Task: estimate the PBEsol at r²SCAN's lattice result for O on P's site in zinc-blende InP in F-43m (charge +1, Td symmetry, local vibrational mode: the only one, 3-fold degenerate, in a phonon gap) (remark: its lab check passed, but had no case like this).
Answer: ω_harm (64-site cell, 1 k-point) 263 cm^-1

Q: What does r2SCAN give for N on S's site in 2H-WS2 in P63/mmc (2H polytype, at the measured lattice, charge -1, C3v symmetry, local vibrational mode: the 2nd highest of 3, 2-fold degenerate)?
A: The mode frequency (harmonic) is 585 cm^-1, the harmonic vibrational wavenumber (fewer displacements, as in the comparison of functionals) is 588 cm^-1 and the ν̃_harm (¹⁴N → ¹⁵N at the defect's N) is 566 cm^-1.

Task: estimate the rev-vdW-DF2 result for the band of the O-H stretch of hydrogen-bonded OH bonded to two Hf (one mode per cell) at the reacting site after the step O-H* + RuCp2 → O-Ru(C5H5)* + CpH on hydroxylated (-111)-oriented monoclinic HfO2 surface with 2.3 × 10¹⁴ terminal and 2.3 × 10¹⁴ bridging OH per cm² (cell area 1.3 nm²) (remark: such values missed their lab check in r2SCAN+rVV10; the product may have lower forms).
Answer: harmonic normal-mode frequency 3073 cm^-1

Task: estimate the RPBE result for a N_Se center in 2H-tungsten(IV) selenide (2H polytype, at the measured lattice, charge -1, C3v symmetry, local vibrational mode: the 3rd highest of 3, mostly of atoms other than the defect's N, in a phonon gap) (remark: its lab check passed, but had no case like this).
Answer: mode frequency (harmonic) 164 cm^-1

Q: What does rev-vdW-DF2 give for the band of the antisymmetric N-H stretch of weakly hydrogen-bonded NH2 bonded to Si (3 modes per cell) at the reacting site before the step N-H* + SiPh(OMe)3 → N-SiPh(OMe)2* + MeOH on β-Si3N4(0001) with NH2 and NH coverages of 6.0 and 6.0 nm⁻² (cell area 1.5 nm²) (remark: such values missed their lab check in r2SCAN+rVV10)?
A: The intensity-weighted harmonic frequency ΣI_iω_i/ΣI_i is 3491 cm^-1.

Q: What does r2SCAN give for the Mg_Al-C_Al associate in corundum (aluminium oxide) (charge -1, C1 symmetry, local vibrational mode: the highest of 2, mainly a stretch of O-C) (remark: its lab check passed, but had no case like this)?
A: The mode frequency (harmonic) is 1130 cm^-1, the harmonic vibrational wavenumber after ¹²C → ¹³C isotopic substitution of the defect's C is 1099 cm^-1 and the harmonic frequency ω with an O atom 1.37 Å away from the defect's C labeled as ¹⁸O instead of ¹⁶O is 1118 cm^-1.

Task: estimate the r2SCAN result for the P_Si-O_C associate in 4H-carborundum (4H polytype, charge +2, Cs symmetry, local vibrational mode: the only one, mostly of atoms other than the defect's P and O, in a phonon gap) (remark: its lab check passed, but had no case like this).
Answer: mode frequency (harmonic) 720 cm^-1

Q: What does HSE06 at r²SCAN's lattice give for the v_O-Si_Y associate in cubic yttrium(III) oxide (charge -1, C1 symmetry, local vibrational mode: the 2nd highest of 2) (remark: its lab check passed, but had no case like this)?
A: The mode frequency (harmonic) is 706 cm^-1.